Computed values

Calculations on the band of the Si-H stretch of SiH bonded to three Si (one mode per cell) at the reacting site after the step H2O(g) → OH* + H* (at the two atoms of one dimer (bare Si and bare Si)) on clean 2×1-reconstructed Si(001) surface (2.4 nm² per periodic cell) with PBEsol (remark: not checked against measurements; the product may have lower forms) yield a per-cell infrared absorption intensity for light polarized normal to the surface of 13 km/mol.

Calculations on the band of the skeletal bend at CH bonded to two C and Hf (the lower in wavenumber of 2 such; 2 modes per cell) at the reacting site before the step O-H* + O-Hf(C5H5)(NMe2)2* → (O)2Hf(C5H5)(NMe2)* + HNMe2 (earlier: HfCp(NMe2)3 binds at O-H and loses NMe2 as HNMe2) on SiO2 (amorphous, surface OH: 4.1 nm⁻²) (1.5 nm² per periodic cell) with PBEsol (remark: not checked against measurements; one small patch, and a learned potential made the glass) yield a per-cell infrared absorption intensity for light polarized normal to the surface of 0.1 km/mol.